When vacant O site in low-density amorphous InGaZnO4 (mass density 4.75 g/cm³) (168-atom sample no. 8) is calculated with HSE06 (relaxed in HSE06) + transition-state theory with r2SCAN prefactors (remark: a learned potential made the glass; not checked against measurements; corrected for the glass's own relaxation; a lower path may be missing), the log10 D (cm²/s) at 100 °C, q = +2 is -23.0, the log10 D (cm²/s) at 200 °C, q = +2 is -18.6, the log10 D (cm²/s) at 300 °C, q = +2 is -15.6 and the log10 D (cm²/s) at 400 °C, q = +2 is -13.6.
We ran HSE06 on Zn on Zr's site in monoclinic ZrO2 (P21/c) (in its lowest form at each charge) (remark: not checked against measurements) and found that its relaxation volume (charge state -2, electron reservoir at the VBM) is 1.4 Å3, its trace of the relaxation volume tensor for q = -2, E_F at the CBM is 2.6 Å3, its biaxial strain coefficient of the formation energy ((001) plane, tensile strain positive) in charge state -2, Fermi energy at the valence-band maximum is -81 meV/% and its dE_f/dε (uniaxial stress ∥ [100], tensile ε > 0, q = -2, E_F = E_VBM) is -76 meV/%.
When the Σ3 (110)/(114)[1-10] asymmetric tilt grain boundary in CsCl-type NiAl is calculated with r2SCAN, the largest interstitial void radius, measured to the nearest nucleus is 1.99 Å.
When the +2 charge state of a peroxide created by self-trapping of holes in a-In-Zn-O (In-to-Zn ratio of 1 to 5) (on atoms within a few Å of an O site at the top of the valence band, originally bonded to Zn at 1.88 Å, Zn at 2.01 Å, Zn at 2.06 Å, Zn at 2.09 Å) is calculated with HISS (remark: a learned potential made the glass; not checked against measurements, and a related check on crystals missed; one site in one model), the trap depth E_c − E_t (2+/0) is 1.60 eV and the trap level E_t − E_v (2+/0) is 1.26 eV.